3C-SiC, vanadium at the Si position, spin state with total moment 0 μB for defect charge +1 and 1 μB for defect charge 0 by DD-r2SCAN (remark: such values missed their lab check) → emission FWHM at 0 K for electron capture in charge state +1 0.43 eV, emission linewidth at 0 K for hole capture by the 0 charge state 0.41 eV